{"compound": "La2Pt3PdSn2", "space_group": "P3m1", "system": "(11-20) facet, 11.5 Å slab", "method": "HSE06", "density of states within about 0.2 eV of the Fermi energy [states/eV per atom]": 0.529}